formula, symmetry, system, measured, method, remark, result
PbMgSSe, "P2/m, no. 10", "neutral Pb_{S}, 32 atoms per supercell", -, MGGAC, -, net spin magnetic moment per cell 1.983 μ_B; largest local spin magnetic moment μ_spin 0.492 μ_B
CdBe2Se3, "Fdd2, no. 43", -, -, DFT-r2SCAN, -, hole effective mass (harmonic mean over directions) 0.468 m_0
Pd8AuZn2, C2/m, -, -, r2SCAN+SOC, -, electronic density of states near the Fermi level (within about 0.4 eV) 0.774 states/eV per atom
Ta2ThO7, "P-1, no. 2", "neutral V_{O} (site 4 of 7), 40 atoms per supercell", -, DFT-r2SCAN, -, maximum host-atom displacement 0.187 Å
stannite Cu2HgSiTe4, I-42m, "Bi substituting for Hg, 1 in 5", -, r2SCAN+D3(BJ), -, theoretical max. energy gap near EF 0.354 eV; theoretical HOMO-LUMO energy gap ΔEHL 0.150 eV
Ba2MgAl7, P-4m2, "neutral Al vacancy (site 3 of 5), 30-atom cell", -, r2SCAN+SOC, -, electronic density of states near the Fermi level (within about 0.4 eV) 0.291 states/eV per atom
CrW3V4, "P4/mmm, no. 123", "(110) slab, 10.7 Å thick film", -, WC, -, theoretical E_gap 0.0 eV
rock-salt HfN, -, "Re_{Hf}, 1-in-16 replacement", -, DFT-r2SCAN, -, substitution energy 4.9 eV
CsCl-type AuSc, -, "(110) slab, 9.5 Å thick film", -, DFT-PBEsol, -, work function 3.7 eV
YSc4CuS8, R3m, "P substituting for S (next to 1 Cu and 3 Sc), 1 in 16", -, DFT-r2SCAN, -, "a 7.495 Å; lattice parameter c 18.89 Å; doped-site bond distance d_avg, averaged over the 4 nearest neighbours 2.541 Å; change in cell volume per atom 0.193 %"
Al2Ga4N3P3, "R3, no. 146", -, -, WC, doubtful: it includes the strain energy of another functional's geometry, formation energy per atom -0.5 eV/atom
hcp Sn, P63/mmc, "(11-20) surface, 8.4 Å film", "Sn (I41/amd): mean surface energy 0.685 J/m² (in Sn vapour, wire stretching)", PET-MAD-S 1.6 (machine-learned potential), -, γ_surf 0.3 J/m2